DFT results

- tetragonal ordered PbZr0.5Ti0.5O3 (P4/mmm): mBJ calculated E_gap 2.95 eV